* Na2CrPuS4 (P2/m): DFT-r2SCAN mean energy of the filled sulfur 3p states measured from the Fermi level -3.46 eV
* InGa3O6 (P-1), Fe on Ga's site, site 2i at 0.42 0.69 0.82, in the growth that favours it most: r2SCAN with HSE06 band edges defect formation energy at mid-gap 0.22 eV
* ScAuSi (P63mc): DFT-r2SCAN electric field gradient V_zz at Au 8.04 ×10²¹ V/m², asymmetry parameter of the electric field gradient at Au 0.00, magnitude of C_Q(Au) 106 MHz, highest nuclear quadrupole resonance frequency of gold 53.2 MHz
* BaMgP (P4/nmm): r2SCAN+rVV10 ρ × λ (worst axis) 67.3 ×10⁻¹⁶ Ω m²
* BaAg2AsS4 (I222): r2SCAN+rVV10 first-neighbor distance r(As–S) 2.32 Å, first-neighbor distance r(Ag–S) 2.47 Å, first-neighbor distance r(Ba–S) 3.27 Å
* melt-quenched amorphous zirconium-aluminum-oxygen (18.2 at.% Zr, 18.2 at.% Al and 63.6 at.% O), Cr_Al, site-averaged, E_F at the VBM, referenced to bcc Cr and fcc Al: DFT-r2SCAN (remark: the same calculation in HSE06 failed its lab check; a learned potential made the glass) formation energy of the +3 charge state 1.10 eV, formation energy of the +2 charge state 1.10 eV, formation energy of the +1 charge state 1.47 eV, formation energy of the 0 charge state 2.64 eV, formation energy of the -1 charge state 5.80 eV
* NiIrAsO6 (P-31c): r2SCAN+U electric field gradient V_zz at Ir 3.86 ×10²¹ V/m², asymmetry parameter of the electric field gradient at Ir 0.00
* LaSbO4 (P21/c), W_Sb, at the chemical potential limit most favorable to the defect: r2SCAN with HSE06 band edges (remark: further charges may be stable) defect formation energy at mid-gap -0.29 eV
* Sr2PtZn3Al4 (P-4m2): DFT-r2SCAN elastic modulus c44 23.4 GPa
* ordered Ga0.5Al1.5O3 (R-3), Ga_i, at the chemical potential limit most favorable to the defect: r2SCAN with HSE06 band edges E_form at the VBM (q = +3) -6.37 eV, E_form at the VBM (q = +2) -0.55 eV, E_form at the VBM (q = +1) 4.55 eV
* anti-K2NiF4-type Sr4Sb2O: HSE06 with spin–orbit coupling Seebeck coefficient at zero doping and 600 K with 1/τ(E) ∝ DOS(E) -875 μV/K
* CuAl3As2Se2 (P-4m2): r2SCAN with spin–orbit coupling (remark: The undoped crystal's own electrons and holes change the coefficient by 10 μV/K or more up to 10¹⁸ per cm³ at 900 K, and the second set's often at heavier doping and lower temperature too. Those values hang on the gap, and on giving electrons and holes the same relaxation time. r2SCAN usually makes a gap too narrow. HSE06 gives these bands a gap of 1.97 eV) Seebeck coefficient S_a of the undoped material at 600 K -628 μV/K, intrinsic c-axis thermopower at 600 K -844 μV/K
* Ca2Sb2S5 (P21/c): HSE06 with spin–orbit coupling intrinsic conductivity per unit relaxation time (σ/τ) at T = 900 K 4.2e-05 ×10¹⁸ per Ω m s
* PrZn3P3 (P63/mmc), holes: DFT-HSE06 Seebeck coefficient α for a doping density of 1e+19/cm³ at 900 K 171 μV/K, Seebeck coefficient α for a doping density of 1e+20/cm³ at 900 K 206 μV/K, Seebeck coefficient α for a doping density of 1e+21/cm³ at 900 K 87 μV/K
* Y2CoFeO6 (C2/m): r2SCAN+U elastic modulus c46 -13.2 GPa
* MnGa (I41/amd): r2SCAN with spin–orbit coupling Mn orbital moment for magnetization along the c axis 0.012 μ_B, Ga orbital moment for magnetization along the c axis -0.003 μ_B, orbital contribution to the Mn magnetic moment with spins oriented along the a axis 0.011 μ_B, orbital contribution to the Ga magnetic moment with spins oriented along the a axis -0.001 μ_B
* V4CrAl (C2/m): r2SCAN with spin–orbit coupling orbital magnetic moment of chromium with spins along [0.13 0 1] -0.011 μ_B, orbital moment μ_L of Cr for b-axis magnetisation -0.011 μ_B
* Cu3TaSe4 (110) (P-43m) grown on BP (110) (F-43m): r2SCAN+rVV10 interface separation energy 0.77 J/m2, interface dipole (ID) 0.78 eV
* C18H12Br2S4 (P21/c): r2SCAN+rVV10 shifted to the HSE06 gap limiting efficiency of a 0.5-micrometre-thick solar cell based on the direct absorption spectrum 8.3 %
* YMn2Ga5 (I4/mmm): r2SCAN with spin–orbit coupling magnetocrystalline anisotropy coefficient -0.26 MJ/m³, magnetocrystalline anisotropy energy -0.11 meV per magnetic atom
* baddeleyite-type NbON (P21/c), O vacancy, in equilibrium with the phases into which the crystal would decompose: r2SCAN with HSE06 band edges (remark: further charges may be stable) defect formation energy at mid-gap 0.03 eV
* ZrFeAs (Pnma): r2SCAN with spin–orbit coupling magnetocrystalline anisotropy coefficient 0.29 MJ/m³, magnetocrystalline anisotropy energy 0.086 meV per magnetic atom
* ordered LaGe0.5Si0.5 (C2/m): DFT-r2SCAN bare plasma frequency ω_pl 2.43 eV, rms band velocity at the Fermi level 3.18 ×10⁵ m/s, ρλ 28.0 ×10⁻¹⁶ Ω m², lowest Drude plasma frequency 2.23 eV, largest principal plasma frequency 2.69 eV, resistivity × MFP along the best axis 23.8 ×10⁻¹⁶ Ω m²
* Mn4CoIrSi2 (P-4m2): DFT-r2SCAN magnitude of C_Q(Ir) 115 MHz, highest nuclear quadrupole resonance frequency of iridium 57.6 MHz